First-principles data

* interstitial C at the coincidence interface of Al3Sc(111) with Ta-terminated WC-type TaN(0001), one solute atom per 0.87 nm², matched at 1:4 surface cells, rotated by 0°, TaN strained by -1.6% and -1.6%: DFT-r2SCAN (remark: not checked against measurements; an idealized interface, with no sites tried inside the TaN) segregation energy for the energetically preferred site, interstitial solute in bulk Al₃Sc as reference (negative = stable segregation) -0.63 eV
* interstitial C at the Σ5 (210)[001] symmetric tilt grain boundary in L12 Al3Sc, most stable interstitial site, one solute atom per 1.12 nm²: DFT-r2SCAN (remark: not checked against measurements) segregation energy relative to an interstitial site in bulk Al₃Sc (negative = favourable) -0.41 eV
* interstitial C at the coincidence interface of Al3Sc(111) with two sheets of graphene, most stable interstitial site, one solute atom per 0.87 nm², matched at 3:16 surface cells, rotated by 30°, graphene strained by 1.8% and 1.8%: r2SCAN+rVV10 (remark: not checked against measurements; an idealized interface, with no sites tried inside the graphene) segregation energy relative to an interstitial site in bulk Al₃Sc (negative = favourable) -0.64 eV
* interstitial H at the coincidence interface of Al3Sc(111) with Si-terminated 3C-SiC(111), area per solute 1.16 nm², supercell with 4:13 surface cells, rotation angle 13.9°, in-plane strains in SiC of 4.1% and 4.1%: DFT-PBEsol (remark: not checked against measurements; an idealized interface, with no sites tried inside the SiC) segregation energy for the energetically preferred site, interstitial solute in bulk Al₃Sc as reference (negative = stable segregation) -0.73 eV
* H interstitial at the coincidence-lattice interface between Al₃Sc(111) and Ti-terminated TiN(111), area per solute 0.87 nm², supercell with 1:4 surface cells, rotation angle 0°, in-plane strains in TiN of -3.4% and -3.4%: DFT-PBEsol (remark: not checked against measurements; an idealized interface, with no sites tried inside the TiN) segregation energy for the energetically preferred site, interstitial solute in bulk Al₃Sc as reference (negative = stable segregation) -1.31 eV
* N (interstitial) at the (111) Al₃Sc // (0001) Ti coincidence interface, 1 solute per 0.87 nm², 1:4 surface unit cell match, twist angle 0°, Ti strain -1.6% and -1.6%: DFT-PBEsol (remark: not checked against measurements; an idealized interface, with no sites tried inside the Ti) segregation energy for the energetically preferred site, interstitial solute in bulk Al₃Sc as reference (negative = stable segregation) -1.66 eV
* interstitial O at the metastable form of the coincidence interface of Al3Sc(111) with N-terminated wurtzite AlN(000-1), lowest-energy interstitial site, 1 solute per 1.16 nm², 4:13 surface-cell coincidence, twist 13.9°, AlN strain 3.2% and 3.2%: DFT-r2SCAN (remark: not checked against measurements; an idealized interface, with no sites tried inside the AlN; the clean interface may be only metastable) segregation energy relative to an interstitial site in bulk Al₃Sc (negative = favourable) -2.13 eV
* B (interstitial) at the (111) Al₃Sc // (0001) Ru coincidence interface, 1 solute per 0.87 nm², 3:13 surface unit cell match, twist angle 16.1°, Ru strain 2.7% and 2.7%: DFT-PBEsol (remark: not checked against measurements; an idealized interface, with no sites tried inside the Ru) segregation energy for the energetically preferred site, interstitial solute in bulk Al₃Sc as reference (negative = stable segregation) -1.40 eV